{"compound": "hexagonal elpasolite Cs₂NaAlF₆(10-11) surface", "space_group": "R-3m", "system": "2.5 F (out of 3 F) termination above Cs, from the bulk band edges", "method": "r²SCAN", "ionization potential (IP) [eV]": 7.76}
{"compound": "C11H10Cl2CuIN2S2", "space_group": "P-1", "system": "(100) surface, ending in Cl over H, from the bulk band edges", "method": "r²SCAN+rVV10", "ionization potential (IP) [eV]": 4.71}
{"compound": "N2 Se1 Te2 Y4(0 1 0) surface", "space_group": "C2/m", "system": "N2 Se1 Te2 Y4 termination above N2 Se1 Te2 Y4, from the bulk band edges", "method": "HSE", "ionization potential (IP) [eV]": 4.12}
{"compound": "Ba3 Ca1 O6 Ru1(01-12) surface", "space_group": "R-3c", "system": "O termination above Ba, from the bulk band edges", "method": "HSE", "ionization potential (IP) [eV]": 4.25}
{"compound": "Zn₂TiO₄ (dizinc titanate)", "space_group": "Imma", "system": "(0 0 1) slab, Zn termination above 2 O, from the bulk band edges", "method": "r²SCAN", "ionization potential (IP) [eV]": 6.07}
{"compound": "Cd4BeS5", "space_group": "I-4", "system": "(100) surface, ending in Cd over S, from the bulk band edges", "method": "r²SCAN", "ionization potential (IP) [eV]": 6.33}
{"compound": "In1 Rb1 S2(0 0 1) surface", "space_group": "C2/c", "system": "S termination above Rb, from the bulk band edges", "method": "r²SCAN+rVV10", "ionization potential (IP) [eV]": 5.71}
{"compound": "orthorhombic yttrium tungstate(0 1 1) surface", "space_group": "Pbcn", "system": "O (out of 3 O) termination above O, WO, O, O, O, 2 O (out of 3 O) and O, from the bulk band edges", "method": "HSE", "ionization potential (IP) [eV]": 9.53}
{"compound": "SnS2O6F2", "space_group": "P21/c", "system": "(001) surface, ending in O over O, S, F, O, F and Sn, from the bulk band edges", "method": "HSE", "ionization potential (IP) [eV]": 9.50}
{"compound": "Zn3Se2S", "space_group": "Cc", "system": "(13-3) surface, ending in Zn3Se2S over Zn3Se2S, from the bulk band edges", "method": "HSE", "ionization potential (IP) [eV]": 6.41}
{"compound": "Bi1 F1 Se2 Sr1(1 1 2) surface", "space_group": "P4/nmm", "system": "Se (out of SrSe) termination above Bi, a half-occupied layer of F, Se, Sr (out of SrSe) and SrSe, from the bulk band edges", "method": "r²SCAN+rVV10", "ionization potential (IP) [eV]": 5.23}
{"compound": "La3 O6 Y1(14-50) surface", "space_group": "R-3", "system": "O termination above LaO, from the bulk band edges", "method": "r²SCAN", "ionization potential (IP) [eV]": 4.56}
{"compound": "S1 Se1 Zn2(11-20) surface", "space_group": "R3m", "system": "S1 Se1 Zn2 termination above S1 Se1 Zn2, from the bulk band edges", "method": "r²SCAN", "ionization potential (IP) [eV]": 5.96}
{"compound": "YAgW2O8", "space_group": "C2/m", "system": "(110) surface, ending in O over O and YAgO2, from the bulk band edges", "method": "r²SCAN", "ionization potential (IP) [eV]": 6.60}
{"compound": "Cd3 O4 Zn1(1 0 0) surface", "space_group": "Pmn2₁", "system": "O termination above 2 Cd, from the bulk band edges", "method": "HSE", "ionization potential (IP) [eV]": 6.31}
{"compound": "NaH₃Se₂O₆ (sodium trihydrogen selenite)", "space_group": "P2₁/c", "system": "(1 0 -1) slab, H (out of HO) termination above O, O (out of HO), O, NaHSe₂, O and HO, from the bulk band edges", "method": "HSE", "ionization potential (IP) [eV]": 8.04}
{"compound": "C₁₄H₁₃AgBF₄N₅(0 0 1) surface", "space_group": "P-1", "system": "H (out of CH) termination above H (out of AgH), Ag (out of AgH), C (out of CH) and C, from the bulk band edges", "method": "HSE", "ionization potential (IP) [eV]": 5.75}
{"compound": "Ag1 As1 Cu2 S4(1 0 2) surface", "space_group": "I-42m", "system": "S termination above AgCu₂AsS₂, from the bulk band edges", "method": "HSE", "ionization potential (IP) [eV]": 6.16}
{"compound": "LaTaO4", "space_group": "C2/c", "system": "(11-1) surface, ending in O over La, from the bulk band edges", "method": "r²SCAN", "ionization potential (IP) [eV]": 5.49}
{"compound": "Ba1 Co1 Nd2 S5(0 0 1) surface", "space_group": "I4/mcm", "system": "a half-occupied layer of S termination above BaCo, from the bulk band edges", "method": "r²SCAN", "remark": "4f levels left out", "ionization potential (IP) [eV]": 6.06}
{"compound": "GeTe₂ (germanium ditelluride)", "space_group": "I-42d", "system": "(1 0 0) slab, a half-occupied layer of Te termination above Ge, from the bulk band edges", "method": "HSE", "ionization potential (IP) [eV]": 4.91}
{"compound": "Ca1 Cr1 F5(0 0 1) surface", "space_group": "C2/c", "system": "a half-occupied layer of CaF termination above F, from the bulk band edges", "method": "r²SCAN+U", "ionization potential (IP) [eV]": 7.11}
{"compound": "Bi1 Ca1 O6 Sr1 Y1(1 0 0) surface", "space_group": "P-1", "system": "O termination above O and O, from the bulk band edges", "method": "r²SCAN", "ionization potential (IP) [eV]": 6.14}
{"compound": "Ag2GaBS4", "space_group": "I-4", "system": "(110) surface, ending in S over AgGa, from the bulk band edges", "method": "r²SCAN", "ionization potential (IP) [eV]": 5.90}